Pd2B in Pnnm, r2SCAN structure, axes c < a < b
functional: r2SCAN with spin–orbit coupling
ρλ along the a axis at constant λ: 13.1 ×10⁻¹⁶ Ω m²
(ρ₀λ)_b, constant mean free path: 7.82 ×10⁻¹⁶ Ω m²
ρ₀λ product along c (constant mean free path approximation): 22.4 ×10⁻¹⁶ Ω m²
ρ_0λ from the directionally averaged conductivity in the constant-mean-free-path approximation: 12.1 ×10⁻¹⁶ Ω m²

orthorhombic AlAuCa in No. 62, r2SCAN structure, axes b < a < c
functional: HSE
ρλ along the a axis at constant λ: 26.8 ×10⁻¹⁶ Ω m²
(ρ₀λ)_b, constant mean free path: 16.8 ×10⁻¹⁶ Ω m²
ρ₀λ product along c (constant mean free path approximation): 19.6 ×10⁻¹⁶ Ω m²
ρ_0λ from the directionally averaged conductivity in the constant-mean-free-path approximation: 20.3 ×10⁻¹⁶ Ω m²

hexagonal AgPbY in No. 189, r2SCAN structure
functional: LAK
ρλ along the a axis at constant λ: 155 ×10⁻¹⁶ Ω m²
ρ₀λ product along c (constant mean free path approximation): 66.4 ×10⁻¹⁶ Ω m²
ρ_0λ from the directionally averaged conductivity in the constant-mean-free-path approximation: 107 ×10⁻¹⁶ Ω m²

hexagonal InMgY in No. 189, r2SCAN structure
functional: r2SCAN with spin–orbit coupling
ρλ along the a axis at constant λ: 134 ×10⁻¹⁶ Ω m²
ρ₀λ product along c (constant mean free path approximation): 51.6 ×10⁻¹⁶ Ω m²
ρ_0λ from the directionally averaged conductivity in the constant-mean-free-path approximation: 87.3 ×10⁻¹⁶ Ω m²

hexagonal Cd2Lu in No. 191, r2SCAN structure
functional: LAK
remark: the lattice has imaginary phonons at 295 K in one or more functionals
ρλ along the a axis at constant λ: 13.1 ×10⁻¹⁶ Ω m²
ρ₀λ product along c (constant mean free path approximation): 7.67 ×10⁻¹⁶ Ω m²
ρ_0λ from the directionally averaged conductivity in the constant-mean-free-path approximation: 10.6 ×10⁻¹⁶ Ω m²

CaPtIn2 in Cmcm, r2SCAN structure, axes a < c < b
functional: r2SCAN with spin–orbit coupling
ρλ along the a axis at constant λ: 15.2 ×10⁻¹⁶ Ω m²
(ρ₀λ)_b, constant mean free path: 24.1 ×10⁻¹⁶ Ω m²
ρ₀λ product along c (constant mean free path approximation): 14.0 ×10⁻¹⁶ Ω m²
ρ_0λ from the directionally averaged conductivity in the constant-mean-free-path approximation: 16.8 ×10⁻¹⁶ Ω m²

hexagonal Al5W in No. 182, r2SCAN structure
functional: r²SCAN
ρλ along the a axis at constant λ: 22.9 ×10⁻¹⁶ Ω m²
ρ₀λ product along c (constant mean free path approximation): 29.0 ×10⁻¹⁶ Ω m²
ρ_0λ from the directionally averaged conductivity in the constant-mean-free-path approximation: 24.6 ×10⁻¹⁶ Ω m²

cubic Laves phase Be2Nb, r2SCAN structure
functional: HSE
ρ₀λ product (constant mean free path approximation): 19.6 ×10⁻¹⁶ Ω m²

Heusler Ag2InLi, r2SCAN structure
functional: LAK
ρ₀λ product (constant mean free path approximation): 9.47 ×10⁻¹⁶ Ω m²

orthorhombic Ag2BiO3 in No. 52, r2SCAN structure, axes a < b < c
functional: r²SCAN
remark: its Fermi surface is small, so slight doping could change this greatly
ρλ along the a axis at constant λ: 322 ×10⁻¹⁶ Ω m²
(ρ₀λ)_b, constant mean free path: 95.0 ×10⁻¹⁶ Ω m²
ρ₀λ product along c (constant mean free path approximation): 356 ×10⁻¹⁶ Ω m²
ρ_0λ from the directionally averaged conductivity in the constant-mean-free-path approximation: 183 ×10⁻¹⁶ Ω m²

tetragonal tantalum tetratelluride in No. 124, r2SCAN structure
functional: HSE
remark: without dispersion, so weakly bound layers or chains may lie too far apart
ρλ along the a axis at constant λ: 73.1 ×10⁻¹⁶ Ω m²
ρ₀λ product along c (constant mean free path approximation): 22.7 ×10⁻¹⁶ Ω m²
ρ_0λ from the directionally averaged conductivity in the constant-mean-free-path approximation: 42.0 ×10⁻¹⁶ Ω m²

tetragonal Cu2Ge2Sr in No. 139, r2SCAN structure
functional: GGA-PBEsol
ρλ along the a axis at constant λ: 14.9 ×10⁻¹⁶ Ω m²
ρ₀λ product along c (constant mean free path approximation): 10.3 ×10⁻¹⁶ Ω m²
ρ_0λ from the directionally averaged conductivity in the constant-mean-free-path approximation: 13.0 ×10⁻¹⁶ Ω m²

Re2P in Pnma, r2SCAN structure, axes b < a < c
functional: GGA-PBEsol
ρλ along the a axis at constant λ: 15.8 ×10⁻¹⁶ Ω m²
(ρ₀λ)_b, constant mean free path: 12.7 ×10⁻¹⁶ Ω m²
ρ₀λ product along c (constant mean free path approximation): 11.0 ×10⁻¹⁶ Ω m²
ρ_0λ from the directionally averaged conductivity in the constant-mean-free-path approximation: 12.9 ×10⁻¹⁶ Ω m²

Re2SbO6 in C2/c, r2SCAN structure, axes b < c < a
functional: r2SCAN with spin–orbit coupling
ρ_0λ from the directionally averaged conductivity in the constant-mean-free-path approximation: 31.0 ×10⁻¹⁶ Ω m²

tetragonal B2V3 in No. 127, r2SCAN structure
functional: GGA-PBEsol
ρλ along the a axis at constant λ: 16.1 ×10⁻¹⁶ Ω m²
ρ₀λ product along c (constant mean free path approximation): 9.83 ×10⁻¹⁶ Ω m²
ρ_0λ from the directionally averaged conductivity in the constant-mean-free-path approximation: 13.3 ×10⁻¹⁶ Ω m²

cubic AuLi3 in No. 225, r2SCAN structure
functional: r2SCAN with spin–orbit coupling
remark: the lattice has imaginary phonons at 295 K in one or more functionals
ρ₀λ product (constant mean free path approximation): 13.0 ×10⁻¹⁶ Ω m²

Heusler AlHfNi2, r2SCAN structure
functional: r²SCAN
ρ₀λ product (constant mean free path approximation): 9.47 ×10⁻¹⁶ Ω m²

tetragonal Bi2Pd, r2SCAN structure
functional: HSE
remark: without dispersion, so weakly bound layers or chains may lie too far apart; the lattice has imaginary phonons at 295 K in one or more functionals
ρλ along the a axis at constant λ: 11.4 ×10⁻¹⁶ Ω m²
ρ₀λ product along c (constant mean free path approximation): 14.7 ×10⁻¹⁶ Ω m²
ρ_0λ from the directionally averaged conductivity in the constant-mean-free-path approximation: 12.4 ×10⁻¹⁶ Ω m²

cubic In2LiPt in No. 225, r2SCAN structure
functional: GGA-PBEsol
ρ₀λ product (constant mean free path approximation): 11.9 ×10⁻¹⁶ Ω m²

orthorhombic CuHfSi in No. 62, r2SCAN structure, axes b < a < c
functional: GGA-PBEsol
ρλ along the a axis at constant λ: 13.5 ×10⁻¹⁶ Ω m²
(ρ₀λ)_b, constant mean free path: 22.1 ×10⁻¹⁶ Ω m²
ρ₀λ product along c (constant mean free path approximation): 22.9 ×10⁻¹⁶ Ω m²
ρ_0λ from the directionally averaged conductivity in the constant-mean-free-path approximation: 18.4 ×10⁻¹⁶ Ω m²

hexagonal CuGaZr in No. 194
functional: GGA-PBEsol
remark: not checked against measurements; the lattice has imaginary phonons at 295 K in one or more functionals
ρλ along the a axis at constant λ: 12.1 ×10⁻¹⁶ Ω m²
ρ₀λ product along c (constant mean free path approximation): 7.62 ×10⁻¹⁶ Ω m²
ρλ averaged over directions at constant λ: 10.1 ×10⁻¹⁶ Ω m²

orthorhombic zirconium ruthenium phosphide, r2SCAN structure, axes b < a < c
functional: r2SCAN with spin–orbit coupling
ρλ along the a axis at constant λ: 21.4 ×10⁻¹⁶ Ω m²
(ρ₀λ)_b, constant mean free path: 18.1 ×10⁻¹⁶ Ω m²
ρ₀λ product along c (constant mean free path approximation): 14.5 ×10⁻¹⁶ Ω m²
ρ_0λ from the directionally averaged conductivity in the constant-mean-free-path approximation: 17.6 ×10⁻¹⁶ Ω m²

BaNb4O6 in P4/mmm, r2SCAN structure
functional: LAK
ρλ along the a axis at constant λ: 24.0 ×10⁻¹⁶ Ω m²
ρ₀λ product along c (constant mean free path approximation): 28.0 ×10⁻¹⁶ Ω m²
ρ_0λ from the directionally averaged conductivity in the constant-mean-free-path approximation: 25.2 ×10⁻¹⁶ Ω m²

beta-brass (CuZn)
functional: HSE
remark: not checked against measurements
ρ₀λ product (constant mean free path approximation): 7.12 ×10⁻¹⁶ Ω m²